First-principles data

| crystal | symmetry | system | method | remark | result |
|---|---|---|---|---|---|
| Ga₄CdP₄S | R3m | V_S, under the most favorable growth conditions for the defect | r2SCAN with HSE06 band edges | further charges may be stable | energy of defect formation with the Fermi level at the gap centre 0.79 eV |
| Pd₂CaSi₂ (001) | I4/mmm | terminated by half a layer of Ca over Si | r2SCAN | - | outward displacement of the outermost Ca atoms relative to the slab centre -0.28 angstrom |